First-principles data

compound; system; method; remark; stable charge across the gap of Si [e]
N-vacancy defect near the interface between Si3N4 and Si(111); 2.9 Å deep in the a-Si3N4 layer measured from interface 2, bonded to 3 Si; TASK; "one site in one model; shallow levels aren't counted; includes a wider rearrangement of the stack"; -1
SiO2 on Si(110); Si dangling bond (backed by three Si, a centre of the Pb family) with added H near the interface, 0.8 Å into the Si from interface 2; HSE06; "one site in one model; shallow levels aren't counted; a lower structure may be missing"; 0.00
Si dangling bond with two Si back bonds and one O back bond near the Si(001)/HfO2 interface after H addition; depth 0.5 Å in the Si, upper (001) face against HfO2, interface 1; HISS; "one site in one model; shallow levels aren't counted; a lower structure may be missing"; 0.00
O vacancy near the interface of HfO2/SiO2 on Si(110); 1.6 Å into the amorphous SiO2 from interface 2, the first interface of SiO2 with HfO2, at a site bonded to 2 Si; HSE06; "one site in one model; shallow levels aren't counted"; 0.00
Si4O5N2 layer on Si(001); Si dangling bond (backed by three Si, a model of the Pb1 centre) with added Cl near the interface, at a depth of 1.1 Å in the Si from interface 2; r2SCAN; "one site in one model; shallow levels aren't counted; a lower structure may be missing"; 0.00